Calculated properties

[HSE06 hybrid DFT] θ-alumina, hydrogen–hydrogen complex (H_i–H_i), charge -1, spin 1/2, about C1 symmetry, nucleus: O with 3 Al at 1.76 to 1.86 Å, 2.34 Å from the atom with the most spin (remark: this charge is never the stable one): isotropic ¹⁷O HFCC = -31.1 MHz, ¹⁷O anisotropic hfi parameter (A∥ − a)/2 = -7.25 MHz, quadrupolar coupling constant χ of oxygen-17 = 3.76 MHz, asymmetry parameter of the electric-field-gradient (EFG) tensor = 0.10, ∫(ρ↑ − ρ↓) dV over the atom's Voronoi cell = 0.041 electrons, local s-channel spin population (PAW-sphere projection) = 0.004 electrons
[r2SCAN on HSE06 geometries] monoclinic zirconia (space group P2_1/c), vacancy–niobium complex (VO–NbZr), charge +2, spin 1/2, on the O site with 3 Zr at a mean 2.09 Å, about C1 symmetry, nucleus: O with 2 Zr at 2.04 to 2.15 Å and 1 Nb at 2.10 Å, 2.1 Å from the atom with the most spin (remark: in a test radical the isotropic part was over 25% off the all-electron value): isotropic ¹⁷O HFCC = -0.13 MHz, ¹⁷O anisotropic hfi parameter (A∥ − a)/2 = -3.71 MHz